Computed values

## NbTaC2 [R-3m, no. 166], biaxially strained by -3% in the (0001) plane
PET-MAD-S 1.6 (machine-learned potential) results
remark: without LO-TO splitting
top zone-centre optical mode: 649 cm-1

## AlSe, two-dimensional structure
HSE06@PBE results
computed band gap E_g: 2.3 eV

## C [Ia-3], +2.4% biaxial strain in the (110) plane
rSCAN results
effective mass of electrons: 0.40 m0
experiment: unstrained C (diamond, Fd-3m): electron mass 0.386 m_e (single crystal, conductivity, time-resolved cyclotron resonance)

## CsKMgSe2 [P-4m2], at 4.5 GPa
HSE06@PBE results
computed lowest direct band-gap energy E_dir: 3.042 eV